| Crystal | Symmetry | Theory | Cell volume per atom [A^3/atom] |
|---|---|---|---|
| Cs2KAt3 | P-3m1 | PBEsol | 54.8 |